Simulation summary

DFT-PBEsol run on C2HfN3Nb4 (R3m), -0.8% biaxial strain in the (0001) plane finished: strain perpendicular to the (0001) plane = 0.715 %
DFT-PBE run on ordered Ta0.5Nb0.5C (R-3m), +3% biaxial strain in the (0001) plane finished: strain perpendicular to the (0001) plane = -2.081 %
DFT-PBE run on Cd3S2Se (P3m1), -1.5% biaxial strain in the (0001) plane finished: strain perpendicular to the (0001) plane = 1.273 %
DFT-PBE run on BrCo2P (P-6m2), -1% biaxial strain in the (0001) plane finished: strain perpendicular to the (0001) plane = 0.722 %
DFT-PBE run on CdZnO2 (P3m1), +0.75% biaxial strain in the (0001) plane finished: strain perpendicular to the (0001) plane = -0.704 %
DFT-PBE run on Al2TaTi (P3m1), -2.4% biaxial strain in the (0001) plane finished: strain perpendicular to the (0001) plane = 1.442 %
DFT-PBEsol run on ordered AlP0.5As0.5 (R3m), -1% biaxial strain in the (0001) plane finished: strain perpendicular to the (0001) plane = 0.559 %
DFT-PBEsol run on AlInN5Sc3 (R3m), +1% biaxial strain in the (0001) plane finished: strain perpendicular to the (0001) plane = -0.453 %
DFT-PBEsol run on N3Sc2Y (P-3m1), -0.5% biaxial strain in the (0001) plane finished: strain perpendicular to the (0001) plane = 0.240 %
DFT-PBEsol run on ScCdInO4 (R3m), +0.8% biaxial strain in the (0001) plane finished: strain perpendicular to the (0001) plane = -0.666 %
DFT-PBEsol run on hexagonal GaN, -0.5% biaxial strain in the (0001) plane finished: strain perpendicular to the (0001) plane = 0.238 %
PBE+D3(BJ) run on Pt2Se6Ti (P-3m1), +2.4% biaxial strain in the (0001) plane finished: strain perpendicular to the (0001) plane = -2.561 %
PBE+D3(BJ) run on ordered MoSe1.5Te0.5 (P3m1), -1.6% biaxial strain in the (0001) plane finished: strain perpendicular to the (0001) plane = 0.688 %
PBE+D3(BJ) run on ZnSiN2 (R3m), +1.6% biaxial strain in the (0001) plane finished: strain perpendicular to the (0001) plane = -0.780 %
DFT-PBE run on InGaAl2O6 (R3), +0.5% biaxial strain in the (0001) plane finished: strain perpendicular to the (0001) plane = -0.312 %
DFT-PBEsol run on Zn2SeTe (R3m), +0.5% biaxial strain in the (0001) plane finished: strain perpendicular to the (0001) plane = -0.319 %